Crystal, Case, Theory, Remark, "Ec,int from the path's maximum slope, forward direction [MV/cm]", "Theoretical intrinsic coercivity from the steepest slope of the polarization-reversal path, backward [MV/cm]"
polar o-Hf0.5Zr0.5O2 with 3.12% of the cations replaced by Be and 1.56% of the O sites left vacant as compensation, "ε = -2% (biaxial), (001) film, Zr16Hf15BeO63 SQS supercell, uniform P reversal, spacer and polar layers trading places", GGA-PBEsol, the same calculation in r2SCAN+rVV10 missed its lab check; real films switch at far lower fields, 10.8, 10.6
wurtzite GaN with Lu on 33.3% of the cation sites, "(0001) film at +3% biaxial strain, one quasi-random Ga32Lu16N48 cell, uniform polarization reversal through the layered hexagonal structure", DFT-LDA, the same calculation in r2SCAN+rVV10 missed its lab check; real films switch at far lower fields, 18.8, 18.7
polar o-Hf0.5Zr0.5O2 with 3.12% of the cations replaced by Sr and 1.56% of the O sites left vacant as compensation, "(111) layer under equibiaxial strain of -3%, one Zr16Hf15SrO63 special quasi-random cell, domain-wall-free polarization reversal through the tetragonal phase", r2SCAN+rVV10, this method missed its lab check; the tetragonal structure is distorted; real films switch at far lower fields, 16.5, 9.3
polar o-HfO2 with 6.25% of the cations replaced by Gd and 1.56% of the O sites left vacant as compensation, "(111) layer under equibiaxial strain of +2%, one Hf30Gd2O63 special quasi-random cell, domain-wall-free polarization reversal through the tetragonal phase", GGA-PBEsol, "the same calculation in r2SCAN+rVV10 missed its lab check; the tetragonal structure is no minimum here, so the path may pass by others; real films switch at far lower fields", 10.1, 9.8
wurtzite GaN co-doped with Sr (16.7% of cation sites) and Ge (16.7% of cation sites), "zero stress, one Ga32Sr8Ge8N48 SQS supercell, coherent switching path through the planar layered-hexagonal structure", GGA-PBEsol, the same calculation in r2SCAN+rVV10 missed its lab check; real films switch at far lower fields, 45.9, 46.0
polar o-ZrO2 with 3.12% of the cations replaced by Be and 1.56% of the O sites left vacant as compensation, "ε = 0% (biaxial), (111) film, Zr31BeO63 SQS supercell, uniform P reversal, spacer and polar layers trading places", DFT-LDA, the same calculation in r2SCAN+rVV10 missed its lab check; real films switch at far lower fields, 6.8, 8.0